formula & symmetry & functional & density of states N(E) averaged over approximately EF ± 0.4 eV [states/eV per atom] \\
\hline
TiCu₂Al₃ & Pm & MS-B86bl & 0.395 \\